Calculated properties

When cubic Fe5Ti [F-43m] (at 5 GPa) is calculated with r2SCAN (remark: doubtful; without LO-TO splitting), the ω_max(Γ) is 465 cm-1.